Calculated properties

Formula & System & Method & Remark & Result \\
\hline
fluorinated monoclinic HfO2(-111), with 18.3 F per nm² & C atom (bonded to O and 2 C) of intact adsorbed acetone, coverage 0.76 per nm² & r²SCAN ΔSCF on r²SCAN+rVV10 geometries & not checked against measurements; the surface is metastable, as it has a lower form; a bond of the surface opens & initial-state part of the C 1s shift (relative to C bonded to O and 2 C in gaseous acetone) 2.91 eV \\
gaseous NtBu & name: tert-butylnitrene & binary-encounter-Bethe (BEB) theory on G0W0 levels//ωB97X-D3(BJ) & not checked against measurements & electron-impact total ionization cross section (TICS) at 100 eV 12.8 Å²; electron-impact total ionization cross section (TICS) at 200 eV 10.2 Å²; electron-impact total ionization cross section (TICS) at 500 eV 5.99 Å²; electron-impact total ionization cross section (TICS) at 1000 eV 3.63 Å² \\